Calculated properties

1. anticotunnite Cs2S(001)/cubic CaSe(100) heterostructure: r2SCAN+rVV10 with HSE06 band edges ΔEv (Cs2S relative to CaSe) 0.303 eV, ΔEc (Cs2S relative to CaSe) 0.675 eV
2. R3c BiAlO3(11-20) on I-42d CuInS2(110): r2SCAN+rVV10 with HSE06 band edges ΔEv (BiAlO3 relative to CuInS2) -2.18 eV, ΔEc (BiAlO3 relative to CuInS2) 0.315 eV
3. monoclinic ScAl3N4(010) [wurtzite (11-20)]/trigonal SiO2(10-10) heterostructure: r2SCAN+rVV10 with HSE06 band edges ΔEv (ScAl3N4 relative to SiO2) 2.57 eV, ΔEc (ScAl3N4 relative to SiO2) -0.256 eV
4. R-3m Sb2Te3(0001) on I41/amd TbAsO4(100): r2SCAN+rVV10 with HSE06 band edges (remark: 4f levels left out) ΔEv (Sb2Te3 relative to TbAsO4) 4.26 eV, ΔEc (Sb2Te3 relative to TbAsO4) -1.53 eV